{"formula": "Mn2NbVO6", "sg": "R3, rhombohedral", "xc": "r2SCAN", "average volume per atom [Å^3/atom]": 11.2}
{"formula": "Zr2Nb3Sb3", "sg": "P63/mcm, hexagonal", "xc": "PBE", "total magnetic moment per atom [Bohr magnetons per atom]": 0.04}